- copper in Fm-3m, solute element Pt at the (111)-oriented free surface, unreconstructed vicinal (332) surface, close-packed B-type steps (triangular microfacet), terrace width 11.7 Å, Pt adatom in an fcc hollow site on the terrace, one per 7.6 Å of step length: DFT-PBEsol height above the unrelaxed terrace 1.80 Å, shortest Pt-Cu distance 2.40 Å